DFT results

formula; symmetry; functional; remark; result
AlSc2Mg; #225; r2SCAN meta-GGA; -; V/N 20.8 A^3/atom
V3Ta2TiN6; #156; GGA-PBEsol; doubtful; electrical resistivity at 300 K 36.7 μΩ·cm